DFT results

elementary step CH$_{2}$C(CH$_{2}$)O* + * → CH$_{2}$C(CH)O* + H* on Cu(111) | r2SCAN+rVV10//rev-vdW-DF2 (remark: the same calculation in rev-vdW-DF2 missed its lab check) | activation barrier from the adsorbed reactant 1.62 eV
isolated neutral Zr–Au atom pair, lowest electronic state found, unrestricted calculation | scalar-relativistic ωB97M-V (remark: unlike r2SCAN's) | net number of unpaired spins (0.6 Å apart) 3 | net number of unpaired spins (0.7 Å apart) 1 | net number of unpaired spins (0.9 Å apart) 1 | net number of unpaired spins (2 Å apart) 1
a bilayer of α-In2Se3 (fourfold side down) on α-In2Se3 (fourfold side up) sliding from AcBbA BcCaB to AcBbA CaAbC stacking, under a vertical pressure of 1 GPa, sites lettered from the bottom, anions in capitals | LDA (remark: not checked against measurements; a layer's own planes slip at some shifts, so it may keep its form only by symmetry; a change to the β form may be easier than sliding) | sliding barrier 34.18 meV per unit cell | sliding barrier per area 2.489 meV/Å²
polar orthorhombic (Pca21) Hf0.5Zr0.5O2 with Er on 6.25% of the cation sites and compensating vacancies on 1.56% of the O sites, stress-free, one quasi-random Hf15Zr15Er2O63 cell, single domain, axis 1 the long one and 3 along the polarization as counted from fluorite | HSE (remark: not checked against measurements) | elastic constant C44 88 GPa | elastic constant C55 76 GPa | elastic constant C66 114 GPa
clean Si0.75Ge0.25(001)-2×1, band of the bend of SiH bonded to Ge and two Si (2 modes per cell) at the reacting site after the step SiH2Cl2(g) → SiHCl2* + H* (at the two atoms of one dimer (bare Si and bare Si)), cell area 2.4 nm² | GGA-PBEsol (remark: the product may have lower forms) | harmonic wavenumber (intensity-weighted mean) 578 cm-1
isolated neutral Cu–Pd atom pair, lowest-energy electronic solution found, classical scattering integral over the repulsive part of the pair potential, energy as E$_{CM}$ | scalar-relativistic ωB97M-V (remark: not checked against measurements) | momentum-transfer cross section (at 100 eV) 4.11 Å² | momentum-transfer cross section (at 300 eV) 2.59 Å² | momentum-transfer cross section (at 1000 eV) 1.42 Å² | momentum-transfer cross section (at 3000 eV) 0.780 Å²
gaseous RhOBr2⁺, cation of: dibromooxorhodium | ωB97M-V//ωB97X-D3(BJ) | ground-state spin multiplicity 3
O segregated to the Σ7 (21-30)[0001] symmetric tilt GB in hexagonal close-packed Ru, solute in interstitial positions, 1.64 per nm² of boundary area | LAK + Landauer transport (remark: the same calculation in r2SCAN missed its lab check on pure metals' clean boundaries; may not be converged) | specific resistance added to the clean boundary's 0.127 fΩ m² | specific resistance 0.707 fΩ m² | mean electron reflection probability 51.0 % | Landauer conductance per area 0.7210 ×10¹⁵ S/m²
[Cr(NH$_{3}$)$_{2}$(OH)(H$_{2}$O)$_{3}$]2+ cation in aqueous media, octahedral coordination, spin quartet | B3LYP-D4/C-PCM with no outer waters | O-H bond length of the most positive H 0.972 Å | zero-point energy 436.2 kJ/mol | coordination number of Cr 6
COH* dissociation into OH* and C* on the Co/Si-terminated CoSi$_{2}$(110) surface | RPBE//rev-vdW-DF2 (remark: not checked against measurements) | reaction energy (each species adsorbed separately) -0.68 eV
Al (Fm-3m), Zr on Al's site at the intrinsic stacking fault on (111) | PBEsol on rescaled r2SCAN geometries (VASP) (remark: not checked against measurements; the reference site may not be converged) | segregation energy (on the site nearest the fault plane, negative if bound) -0.169 eV
amorphous In-Zn-O with In:Zn = 1:3, O atom (bonded to 1 In and 3 Zn; 3.49 Å from the defect) at an O vacancy (charge +2; the missing O was bonded to 2 In and 2 Zn; nearest metals Zn at 1.8 Å, Zn at 2.4 Å, In at 2.6 Å, Zn at 2.6 Å and In at 2.7 Å) | r²SCAN (remark: such values missed their lab check; a learned potential made the glass) | quadrupole coupling C_Q of ¹⁷O -2.28 MHz | field-gradient asymmetry η 0.79
reaction Rh(C2H4)2(Cp)* → Rh(cyclo[CCHCHCHCH])(C2H4)2* + H* on Rh(111) precovered with 5.1 O per nm², surface cell area 1.57 nm² | harmonic transition-state theory on r2SCAN+rVV10//rev-vdW-DF2 (remark: the same calculation in rev-vdW-DF2 missed its lab check on clean surfaces' barriers; any barrier to entering the layer is left out; the slab's lower magnetic state isn't used; may be too fast, as any rise to the separated fragments isn't counted) | log10 of the reaction probability per collision from the gas (300 °C, if the layer doesn't block it) 0.0
gaseous InH3(SMe2), name: (dimethyl sulfide)trihydridoindium | CCSD(T)//ωB97X-D3(BJ) (remark: not checked against measurements; DFT may falsely share the charge between the ion's pieces) | adiabatic ionization energy (the cation is in loosely held pieces) 8.32 eV
α-quartz SiO$_{2}$, Ag$_\text{i}$, total spin moment of 1 μB in the 0 charge state and 0 μB in the -1 charge state, with a metastable structure in the -1 charge state | DD-r2SCAN (remark: one charge is never the lowest (negative U); such values missed their lab check) | emission width at 0 K (electron capture at charge 0) 0.65 eV | emission width at 0 K (hole capture at charge -1) 0.65 eV
gas-phase dissociation AlMe(O2CH) → AlMe + O2CH | PBE0-D3(BJ)//ωB97X-D3(BJ) (remark: not checked against measurements) | bond dissociation energy at 0 K 4.17 eV
the aqueous reaction H2O2 + Nb(O)(OH)2(ONb(O)(OH)2) → Nb(O)(OH)3 + Nb(O)(OH)2(OOH), undissociated molecules at 1 mol/L in pure water, no explicit solvent | LC-ωPBE-D3(BJ)/SMD//B3LYP-D4 (remark: checked against only a few measurements) | Gibbs energy of reaction at 25 °C 22.4 kJ/mol
gaseous RuF3(NH2), name: amidotrifluororuthenium | ωB97M-V//ωB97X-D3(BJ) (remark: not checked against measurements; a ground state's spin is unsure) | adiabatic ionization energy 9.64 eV | vertical electron affinity 3.43 eV | adiabatic electron affinity 3.61 eV
gas-phase dissociation SnH3(NEt2)⁻ → SnH3 + NEt2⁻ | ωB97M-V//ωB97X-D3(BJ) (remark: not checked against measurements; the ion is at best metastable) | dissociation energy at 0 K 1.61 eV
LuSi (No. 63), r2SCAN-relaxed structure, c < a < b | HSE06 + Boltzmann transport with a constant mean free path (remark: the same calculation in r2SCAN missed its lab check; so anisotropic that a polycrystal's value can lie far from the mean) | ordinary weak-field Hall coefficient at 295 K (negative if electron-like) (field along a) 0.197 ×10⁻¹⁰ m³/C | ordinary weak-field Hall coefficient at 295 K (negative if electron-like) (field along b) 0.471 ×10⁻¹⁰ m³/C | ordinary weak-field Hall coefficient at 295 K (negative if electron-like) (field along c) 0.782 ×10⁻¹⁰ m³/C | ordinary weak-field Hall coefficient at 295 K (negative if electron-like) (averaged over directions) 0.483 ×10⁻¹⁰ m³/C
Si vacancy near the interface of SiO2 on 4H-SiC(11-20), distance to interface 2: 3.8 Å, within 4H-SiC, site coordination: 4 C | HSE (remark: one site in one model) | net spin moment (charge state -4) 0.00 μB | shortest distance across the vacancy, C-C (charge state -4) 3.33 Å
bare C54-TiSi2(001), C atom (bonded to 3 H and C; C-C 1.52 Å) of intact adsorbed acetylacetone (enol), coverage 0.64 per nm² | r2SCAN+rVV10 (remark: the thin slab distorts; the surface is metastable, as it has a lower form) | shortest bond length C-H 1.09 Å | longest bond length C-H 1.10 Å | height above the adsorbate-free surface's top heavy atom 2.6 Å
H interstitial near the o-Hf$_{0.5}$Zr$_{0.5}$O$_{2}$(100)/a-SiO$_{2}$ interface, distance to interface 1 = 0.9 Å, in a-SiO$_{2}$, CN(O) = 1 at q = +1, CN(Si) = 1 at q = -1 | HSE (remark: one site in one model) | net spin moment (charge state -1) 0.00 μB | length of the H atom's shortest bond, to Si (charge state -1) 1.479 Å | intrinsic atomic orbital (IAO) charge of the H atom (charge state -1) -0.17 e
gaseous AlF2Br, name: bromodifluoroaluminium | binary-encounter-Bethe (BEB) theory on Hartree-Fock orbitals with an ωB97M-V threshold (remark: not checked against measurements) | peak total electron-impact ionization cross section 7.48 Å² | electron energy at the peak of the ionization cross section 82 eV
the gas-phase addition MoOCl3 + H2O → Mo(OH)2Cl3 | r2SCAN-D4//ωB97X-D3(BJ) (remark: not checked against measurements) | reaction enthalpy at 298 K -11.7 kJ/mol
gas-phase reaction SiI2 → SiI + I | a collision-limit estimate on PBE0-D3(BJ) with Lindemann falloff (remark: not checked against measurements) | log10 of an upper bound on the rate constant in s⁻¹ (300 °C, in 100 Pa of N2) -14.9
Ti7Br16 (Pnnm) | r2SCAN+rVV10//rev-vdW-DF2 (remark: has imaginary modes; open d shells are described poorly without a U; on a k-mesh that can miss the band edges) | calculated band gap 0.31 eV
amorphous multicomponent oxide with In, Ga and Zn cations in a mole ratio of 1:3:2, Ga atom (bonded to 4 O; 3.40 Å from the defect) at an O vacancy (charge +2; the missing O was bonded to 1 In, 1 Ga and 1 Zn; nearest metals Zn at 2.4 Å, In at 2.5 Å, Ga at 2.8 Å, Zn at 3.1 Å and Zn at 3.3 Å) | r²SCAN (remark: not checked against measurements; a learned potential made the glass; without the cell's charged background, about 0.2 eV higher per unit of positive charge; with the core hole its sign may differ) | initial-state Ga 1s binding-energy shift (relative to its element's mean in the defect-free film) -0.10 eV | initial-state Ga 1s binding-energy shift (relative to the same atom without the defect) -0.05 eV
Ni(CO)$_{4}$ on Al/Ni-terminated NiAl(110) in the presence of preadsorbed CO (6.4 × 10¹⁴ cm⁻²), surface cell area 0.94 nm² | RPBE//rev-vdW-DF2 (remark: the same calculation in rev-vdW-DF2 missed its lab check on clean surfaces) | adsorption energy (negative if bound) 0.29 eV
free-standing (100) slab of polar orthorhombic (Pca21) Hf$_{0.5}$Zr$_{0.5}$O$_{2}$ with 6 cation layers, pristine surfaces, applied biaxial strain -3%, c-axis polarization, Hf and Zr occupying alternate cation planes | r2SCAN+rVV10 (remark: not checked against measurements) | effective coordination number in cation layer 1 (counted from the polarization's positive face) 4.9 | effective coordination number in cation layer 2 (counted from the polarization's positive face) 6.3 | effective coordination number in cation layer 3 (counted from the polarization's positive face) 6.7 | effective coordination number in cation layer 4 (counted from the polarization's positive face) 6.7 | effective coordination number in cation layer 5 (counted from the polarization's positive face) 6.3 | effective coordination number in cation layer 6 (counted from the polarization's positive face) 4.9
hydroxylated (0001) surface of α-Al$_{2}$O$_{3}$ at a bridging OH coverage of 15.3 nm⁻², band of the antisymmetric Si-H stretch of SiH3 bonded to O (2 modes per cell) at the reacting site after the step O-H* + SiH3(NSi2H6) → O-SiH3* + disilazane, cell area 1.4 nm² | GGA-PBEsol (remark: not checked against measurements; the product may have lower forms) | infrared intensity (per cell, field normal to the surface) 5.1 km/mol
free-standing (001) slab of polar orthorhombic (Pca21) ZrO$_{2}$ with 6 cation layers, polar axis c, with 2 × (O added as a peroxide) on each face per 27 Å² cell, faces named by its polarization as cut | HSE06 on r2SCAN+rVV10 geometries (remark: not checked against measurements; the film left that phase as it relaxed, and what it became depends on the search; the k-mesh can miss a band edge) | ionisation energy (polarization's positive face) 8.55 eV | ionisation energy (polarization's negative face) 8.55 eV | electron affinity (polarization's positive face) 4.09 eV | electron affinity (polarization's negative face) 4.10 eV | calculated band gap (counting any surface states) 4.45 eV